With PBE, we obtain for monoclinic Mg₃CdZn₂O₆ in #6 a formation energy of -1.95 eV atom⁻¹.

Calculations on Na2SiO3 in Cmc21 with PBE (remark: doubtful: it includes the strain energy of another functional's geometry) yield a formation energy of -2.34 eV atom⁻¹. Experiment gives it a formation enthalpy of -1520 kJ/mol (298 K).

Calculations on LaPd2Ge2 in I4/mmm with PBE (remark: doubtful: it includes the strain energy of another functional's geometry) yield a formation energy of -0.83 eV atom⁻¹.

With PBEsol, we obtain for monoclinic PtRuGeSi in #6 a formation energy of -0.57 eV atom⁻¹.

With PET-OMAD-S (machine-learned potential), we obtain for GePbC in P3m1 a formation energy of 0.88 eV atom⁻¹.

With PBE, we obtain for monoclinic ordered AlAs₀.₆₂₅Sb₀.₃₇₅ in #8 a formation energy of -0.34 eV atom⁻¹.

With PET-OMAD-S (machine-learned potential), we obtain for monoclinic ordered AlP₀.₅As₀.₅ in #9 a formation energy of -0.50 eV atom⁻¹.

Calculations on trigonal VMoSe₂Te₂ in #156 with LDA (remark: doubtful: it includes the strain energy of another functional's geometry) yield a formation energy of -0.49 eV atom⁻¹.